Formula, Functional, Remark, Energy of the configuration with broken surface bonds relative to the lowest-energy intact one [eV]
"Mo_3 on low-temperature (α) cristobalite SiO₂(101), 4.9 F·nm⁻²", r2SCAN+rVV10, "this method missed its lab check; reactions weren't searched for, so a lower one may exist", -1.15